{"compound": "antifluorite rubidium sulfide", "space_group": "No. 225", "system": "at p = 1 GPa", "method": "PBE+D3(BJ)", "static dielectric constant ε0": 5.7}
{"compound": "calcium telluride", "space_group": "No. 194", "method": "DFT (PBEsol)", "static dielectric constant ε0": 8.4}
{"compound": "K2HF", "space_group": "No. 123", "system": "under biaxial strain of +3% in the (110) plane, other dimensions fixed", "method": "DFT (r2SCAN)", "static dielectric constant ε0": 8.0}
{"compound": "MgZnSe2", "space_group": "P3m1", "method": "DFT (PBE)", "static dielectric constant ε0": 9.1}
{"compound": "spinel cadmium aluminate", "method": "DFT (PBEsol)", "static dielectric constant ε0": 9.4}
{"compound": "ordered Al0.75In0.25N", "space_group": "No. 215", "method": "DFT (PBE)", "static dielectric constant ε0": 9.7}
{"compound": "hafnium trisulfide", "space_group": "No. 11", "method": "PBE+D3(BJ)", "remark": "doubtful", "static dielectric constant ε0": 10.9}
{"compound": "strontium cerate", "space_group": "No. 156", "system": "(0001) in-plane biaxial strain of +0.8%", "method": "DFT (PBE)", "static dielectric constant ε0": 30.5}